Q: What does harmonic transition-state theory on RPBE//rev-vdW-DF2 give for the formation of surface-bound Al(Me-amd) and CH3 species from adsorbed Al(Me-amd)(CH3) on the Al/Ir-terminated (110) facet of IrAl (Me-amd: N,N'-dimethylacetamidinate)?
A: The log10(kf/s⁻¹) at 200 °C is 11.5, the log10(kf/s⁻¹) at 300 °C is 11.9, the log10(kf/s⁻¹) at 400 °C is 12.1 and the log10 kb (s⁻¹ per site, unit coverages) at 300 °C is 5.7.

Q: What does transition-state theory on HSE06-D3(BJ)//r²SCAN+rVV10 give for the reaction N-H* + Hf(NMe2)4 → N-Hf(NMe2)3* + HNMe2 (Hf(NMe2)4 = tetrakis(dimethylamido)hafnium) at a full inhibitor layer of pivalic acid (bound by tBuCOOH + NH2* → C5H9O2* + NH3; 3.4 per nm²) on a-Si3N4 with 4.3 NH2/nm² and 4.3 NH/nm² (A = 1.16 nm², P = 10 Pa) (remark: not checked against measurements; from a constrained structure, not a true saddle; its edge-sharing tetrahedra may be unusually reactive; one patch of a glass that a learned potential made; the slab has a lower form; with estimated vibrations)?
A: The log10(k/s⁻¹) from the adsorbed state at 250 °C is -82.8.

Task: estimate the ωB97M-V without VV10//ωB97X-D3(BJ) result for gaseous Mo(O)MeCl (name: chloro(methyl)oxomolybdenum) (remark: not checked against measurements).
Answer: isotropic static electronic polarizability 10.5 Å3

Task: estimate the RPBE ΔSCF on r²SCAN+rVV10 geometries result for an O atom (bonded to O, and to Rh of the surface; one of 2 alike) of intact adsorbed O3 on uncovered (111) face of rhodium (1.01 nm⁻² coverage) (remark: not checked against measurements; at best metastable, as a reacted form is lower).
Answer: ΔBE(O 1s) relative to O-bonded O in O3 gas, after adding the adsorbate-free surface work function Φ -6.14 eV

Q: What does DFT-HSE06 give for H_O (one H on an O site) in amorphous In-Ga-Zn oxide with In:Ga:Zn = 4:1:1 (at EF = E_CBM, against ½O2 and ½H2) (remark: a learned potential made the glass; not checked against measurements; some of its traps are shallow in r2SCAN, and may ionise in a larger cell)?
A: The standard deviation of the formation energy over sites, charge state -1 is 0.48 eV.

Task: estimate the r²SCAN-D4/SMD//B3LYP-D4 result for the aqueous cleavage of the Si-O bond of Si((CH2)3NH2)(OH)2-OSiH3 (a cluster model of a low-k film or a silane's monolayer) by HF (1 M etchant, 3 more waters treated explicitly, associative channel) (remark: this method missed its lab check).
Answer: Gibbs energy of activation at 25 °C taken as the largest increase from the reactants or any preceding minimum 54.5 kJ/mol and log10 k (Eyring, per bond, k in s⁻¹, 25 °C, 1 M etchant) 3.3

Q: What does DFT-r2SCAN give for ZnO (space group P63mc) (B4 structure, tensile axis ∥ [0001], uniaxial stress state)?
A: The d(Zn–O) of the most stretched bond at tensile strain ε = 12.5% is 2.075 Å, the d(Zn–O) of the most stretched bond at tensile strain ε = 15% is 2.122 Å, the d(Zn–O) of the most stretched bond at tensile strain ε = 16.6% is 2.184 Å, the d(Zn–O) of the most stretched bond at tensile strain ε = 17.5% is 2.235 Å, the d(Zn–O) of the most stretched bond at tensile strain ε = 18.1% is 2.271 Å and the d(Zn–O) of the most stretched bond at tensile strain ε = 18.8% is 2.364 Å.

Task: estimate the PBE0-D3(BJ) on r²SCAN+rVV10 geometries result for the reaction La-O + HF → La-F + H-O of one molecule with one La-O bond in LaAlO3 glass (at one typical 2.59 Å bond of the attacked LaO7 unit, leaving-group O attached to 1 Al and 3 La, its other bonds at 92°, 99° and 102° to this one) (remark: a learned potential made the glass).
Answer: theoretical zone-center band gap of the bare supercell before adding the molecule 6.04 eV

Q: What does r²SCAN+rVV10 give for molybdenum (110) surface, bare before adsorption, with 1.2 × 10¹⁴ N atoms/cm² adsorbed (surface unit cell of 0.84 nm²)?
A: The mean QTAIM (Bader) atomic charge in the starting surface, surface Mo subsequently bonded to 1 added N is -0.07 e, the mean net atomic charge (Bader) after modification, surface Mo with 1 added N neighbors is 0.40 e, the initial mean bond distance to back-bonded Mo neighbours, intact bonds, for surface Mo that takes up 1 added N is 2.695 Å and the mean d(Mo–Mo) of intact back bonds, post-modification, surface Mo with 1 added N is 2.724 Å.

Task: estimate the r²SCAN+rVV10 result for polar orthorhombic (Pca21) Hf0.5Zr0.5O2 with Ca on 6.25% of the cation sites and compensating vacancies on 3.12% of the O sites ((001)-oriented film, ε = +2% (biaxial), one Hf15Zr15Ca2O62 special quasirandom structure, monodomain, x1 along the long cell axis, x3 along P referenced to fluorite) (remark: not checked against measurements).
Answer: C44 79 GPa, C55 62 GPa and C66 89 GPa

Task: estimate the PBEsol on HSE06 geometries result for a B interstitial (B_i) in low quartz (SiO2) (charge +2, spin 1/2, about C1 symmetry, nucleus: O with 2 Si at 1.61 to 1.62 Å, 3.14 Å from the atom with the most spin) (remark: this charge is never the stable one).
Answer: ¹⁷O A_iso -17.2 MHz, A_dip(¹⁷O) (A∥ = A_iso + 2A_dip) -2.11 MHz, e²qQ/h for ¹⁷O -5.07 MHz and atomic spin population (Voronoi partitioning) 0.025 electrons

Task: estimate the ωB97M-V/SMD//B3LYP-D4 result for the 1st TS for Si-Sn cleavage with HF2⁻(aq) as the etching species and the SiH2(OH)-SnH3 cluster standing in for SiGeSn (3 further explicit waters, etchant at 1 mol/L, direct path with no adduct; at this point: Si-F forms, Si-Sn breaks and 2 H transfers).
Answer: Wiberg bond index of the Si–Sn bond to the leaving group 0.88, intrinsic atomic orbital partial charge on the central silicon atom 0.90 e, IAO charge on the leaving Sn 0.34 e and Wiberg bond order of the Si–F bond being formed 0.14

Q: What does B2GP-PLYP-D3(BJ)//ωB97X-D3(BJ) give for electron-impact ion-pair formation from gas-phase GeCl2Br2 giving GeCl2Br⁺ and Br⁻ (remark: not checked against measurements)?
A: The thermochemical threshold Eth(0 K) is 8.23 eV.

Task: estimate the DFT-r2SCAN result for W segregant at the O-terminated Rh(111)/SiO2(0001) coincidence interface (SiO2 as α-quartz) (1 solute per 0.81 nm², 13:4 surface unit cell match, twist angle 13.9°, SiO2 strain -1.5% and -1.5%) (remark: not checked against measurements; an idealized interface, with no sites tried inside the SiO2; the host has moments that may be an artifact; the fracture surfaces are metastable; the bare oxygen-rich face may have a lower form).
Answer: free-surface segregation energy of a solute from a substitutional site in bulk Rh to the Rh fracture surface (negative if bound) -0.09 eV

Q: What does transition-state theory on HSE06-D3(BJ)//r²SCAN+rVV10 give for the reaction N-H* + SiH(NMe2)3 → N-SiH(NMe2)2* + HNMe2 (first ligand exchange) on AlN(10-10) with full NH2 coverage of the surface Al sites and full H coverage of the surface N sites (one per site) (surface cell area 0.93 nm²) (remark: r2SCAN+rVV10 missed its lab check on barriers; other bonds change too)?
A: The common logarithm of the rate constant in s⁻¹ for the adsorbed reactant to cross the barrier at 100 °C is -3.9, the common logarithm of the rate constant in s⁻¹ for the adsorbed reactant to cross the barrier at 200 °C is -0.5, the common logarithm of the rate constant in s⁻¹ for the adsorbed reactant to cross the barrier at 300 °C is 1.7 and the common logarithm of the rate constant in s⁻¹ for the adsorbed reactant to cross the barrier at 400 °C is 3.2.

Q: What does r²SCAN+rVV10 give for one Al atom on suspended single-layer 1H-MoSe2 with a vacancy cluster of one Mo plus its six nearest-neighbour Se atoms (as adsorbed)?
A: The Bader effective charge of Al, positive for electron loss is 0.34 e, the m_Hirshfeld(Al) is 0.04 μB, the total magnetization is 1 μB and the shortest Al–Mo interatomic distance is 3.02 Å.